Calculated properties

formula	space group	case	functional	remark	result
Al3Ir	P63/mmc	substitutional cobalt impurity at the iridium site (CoIr), with 25% cobalt	DFT-r2SCAN	-	electronic density of states near the Fermi level (within about 0.4 eV) 0.200 states/eV per atom
GaInAs2	Amm2	substitutional tin impurity at the arsenic site (SnAs) (next to 1 As and 5 In), on 1 of 24 sublattice sites	optB88-vdW	-	electronic density of states near the Fermi level (within about 0.4 eV) 0.331 states/eV per atom
Pt6RhRu	P4/mmm	neutral ruthenium-on-rhodium antisite (RuRh), 32-atom supercell	DFT-PBEsol	-	electronic density of states near the Fermi level (within about 0.4 eV) 1.454 states/eV per atom
Pd9NbHf2	P4/mmm	-	r2SCAN+SOC	-	electronic density of states near the Fermi level (within about 0.4 eV) 0.711 states/eV per atom
Ag7Pd2	P-31m	substitutional magnesium impurity at the silver site (MgAg) (next to 10 Ag and 2 Pd), on 1 of 21 sublattice sites	DFT-PBEsol	doubtful	electronic density of states near the Fermi level (within about 0.4 eV) 0.382 states/eV per atom
MoOI3Cl	Cm	-	DFT (LDA)	-	electronic density of states near the Fermi level (within about 0.4 eV) 0.463 states/eV per atom
BaCoGa6	P4/mmm	Ni substituting for Co, 1 in 4	DFT-r2SCAN	-	electronic density of states near the Fermi level (within about 0.4 eV) 0.443 states/eV per atom
AuBiOS	Cmme	neutral H interstitial, 32-atom cell	DFT (LDA)	-	electronic density of states near the Fermi level (within about 0.4 eV) 0.101 states/eV per atom
PtScMg	Pnma	neutral platinum monovacancy (VPt), 24-atom supercell	DFT-r2SCAN	-	electronic density of states near the Fermi level (within about 0.4 eV) 0.660 states/eV per atom
Sc8GaB18	R-3m	far pair	DFT-HSE06	-	electronic density of states near the Fermi level (within about 0.4 eV) 0.206 states/eV per atom
Ta3HfSi2	Fmm2	-	r2SCAN-L	-	electronic density of states near the Fermi level (within about 0.4 eV) 0.546 states/eV per atom
Cr3Si	Pm-3n	Ir substituting for Cr, 1 in 24	r2SCAN-L	-	electronic density of states near the Fermi level (within about 0.4 eV) 0.762 states/eV per atom
CoCrNb	Amm2	neutral niobium-on-cobalt antisite (NbCo) (next to 4 Co, 2 Cr and 6 Nb), 36-atom supercell	DFT-r2SCAN	-	electronic density of states near the Fermi level (within about 0.4 eV) 1.135 states/eV per atom
IrLaGe2Si	I4mm	-	DFT-r2SCAN	-	electronic density of states near the Fermi level (within about 0.4 eV) 0.302 states/eV per atom
Ni4PdPt2	R3m	-	optB88-vdW	-	electronic density of states near the Fermi level (within about 0.4 eV) 1.511 states/eV per atom; near-EF spin polarization -52.73 %; largest single-site spin moment (m_max) 0.804 μ_B
Pd2GdO4	I41/a	neutral carbon interstitial (C_{i}), 28-atom supercell	DFT-PBEsol	-	electronic density of states near the Fermi level (within about 0.4 eV) 0.285 states/eV per atom; near-EF spin polarization 4.52 %; total magnetic moment per cell 27.89 μ_B; largest single-site spin moment (m_max) 6.851 μ_B